DFT results

Task: estimate the HSE06@PBE result for the orthorhombic InGaAlP3 (010) surface (Imm2, orthorhombic) (4.0 Å film).
Answer: IP 6.0 eV

Q: What does DFT-PBEsol give for O substituting for N (site 2 of 2) in β-Si3N4 (P63/m) (4.17% O) (remark: doubtful)?
A: The net spin magnetization integrated over the cell is 0.407 μ_B and the maximum local spin moment is 0.011 μ_B.

Task: estimate the DFT-PBEsol result for a gold substitutional on cobalt (4-fold site) in cubic Ti4Co7Ge6 (Im-3m, cubic) (14.3% Au).
Answer: average DOS within approximately ±0.4 eV of the Fermi level 0.786 states/eV per atom, near-EF spin polarization 15.68 %, net spin magnetization integrated over the cell 1.955 μ_B and maximum local spin moment 0.456 μ_B

Q: What does MACE-MPA-0 (machine-learned potential) give for tetragonal HfTa2C3 (I4/mmm, tetragonal) (remark: without LO-TO splitting)?
A: The highest-frequency Γ mode without LO–TO splitting is 640 cm^-1.

Q: What does DFT (LDA) give for H substituting for N (next to 3 Ti and 3 Zr) in Zr2Ti2CN3 (R-3m) (1 in 12)?
A: The average DOS within approximately ±0.4 eV of the Fermi level is 0.331 states/eV per atom.

Task: estimate the DFT (LDA) result for an oxygen substitutional on nitrogen (site 3 of 3) in orthorhombic Ti4NbN5 (Immm, orthorhombic) (10% O).
Answer: average DOS within approximately ±0.4 eV of the Fermi level 0.408 states/eV per atom

Q: What does MACE-MPA-0 (machine-learned potential) give for the tetragonal AuSn2 (001) surface (I4/mmm, tetragonal) (19.4 Å film)?
A: The surface energy γ is 0.3 J/m^2.

Q: What does DFT-PBE give for GeSi5 (P3m1)?
A: The average volume per atom is 21 A^3/atom.